Simulation summary

| crystal | space group | system | method | remark | result |
|---|---|---|---|---|---|
| Sn$_{3}$ZrS$_{4}$Te$_{4}$ | C2 | - | DFT (PBEsol) | - | density of states within about 0.4 eV of the Fermi energy 0.371 states/eV per atom |
| CrWSi$_{4}$C$_{6}$ | P3m1 | - | DFT (PBEsol) | - | density of states within about 0.4 eV of the Fermi energy 0.280 states/eV per atom; DOS spin polarization near E$_{F}$ 15.67 %; maximum local spin moment 1.887 μB |
| NbHf$_{2}$TiO$_{8}$ | Cm | +2.4% [001] uniaxial strain, lateral dimensions fixed | DFT (PBEsol) | doubtful: the average over energy may be far from the value at the Fermi level itself, and can even change the other way | density of states within about 0.4 eV of the Fermi energy 0.572 states/eV per atom |
| Co$_{4}$Zr$_{3}$Si$_{4}$ | Immm | - | DFT (PBEsol) | - | density of states within about 0.4 eV of the Fermi energy 0.699 states/eV per atom |
| MnPdPt2Ni2 | P2/m | on the lattice of MnFePt2Ni2 | DFT (PBEsol) | - | density of states within about 0.4 eV of the Fermi energy 1.215 states/eV per atom; maximum local spin moment 3.345 μB |
| Pt$_{3}$NbS$_{8}$ | P$\bar{3}$m1 | - | DFT (PBEsol) | - | density of states within about 0.4 eV of the Fermi energy 0.202 states/eV per atom |
| InB5P3Sb3 | P3m1 | - | HSE06 hybrid DFT | - | density of states within about 0.4 eV of the Fermi energy 0.116 states/eV per atom |
| LaCe2Sn3Bi6 | C2/m | +3% uniaxial strain along [010], other dimensions held | DFT (PBEsol) | - | density of states within about 0.4 eV of the Fermi energy 1.796 states/eV per atom; E$_{strain}$ 6.737 meV/atom; tension-positive uniaxial stress 2.403 GPa |
| Ti3Nb2V2N7 | R3m | +2.25% biaxial strain in the (0001) plane | r2SCAN meta-GGA | - | density of states within about 0.4 eV of the Fermi energy 0.582 states/eV per atom; average in-plane stress (tensile positive) 9.285 GPa |
| Fe2Ni9Si | P4/mmm | - | PBEsol+SOC | - | density of states within about 0.4 eV of the Fermi energy 0.856 states/eV per atom; maximum local spin moment 2.832 μB; largest single-atom μ$_{orb}$ (magnitude) 0.053 μB |
| SnCo | P2$_{1}$/c | - | HSE06 hybrid DFT | doubtful: the average over energy may be far from the value at the Fermi level itself, and can even change the other way | density of states within about 0.4 eV of the Fermi energy 0.237 states/eV per atom |
| Mn$_{4}$Ti$_{6}$ZrHf | I4/mmm | - | r²SCAN+rVV10+SOC | doubtful: the average over energy may be far from the value at the Fermi level itself, and can even change the other way | density of states within about 0.4 eV of the Fermi energy 1.106 states/eV per atom |
| WNbS$_{2}$Se$_{2}$ | Pm | (001) biaxial strain, ε = +1.6% | v2-sregTM | - | density of states within about 0.4 eV of the Fermi energy 0.364 states/eV per atom |
| Bi$_{2}$Cu$_{4}$InNi$_{5}$ | Cm | constrained to the Ni$_{5}$AgCu$_{4}$Bi$_{2}$ lattice | HSE06 hybrid DFT | - | density of states within about 0.4 eV of the Fermi energy 0.354 states/eV per atom |
| FeSbO4 | I41md | spins ferromagnetic | DFT (PBEsol) | - | density of states within about 0.4 eV of the Fermi energy 0.362 states/eV per atom; DOS spin polarization near E$_{F}$ -62.92 %; maximum local spin moment 2.557 μB |
| GaRhRuMn | R3m | under 6 GPa pressure | DFT (PBEsol) | - | density of states within about 0.4 eV of the Fermi energy 0.614 states/eV per atom; maximum local spin moment 3.069 μB |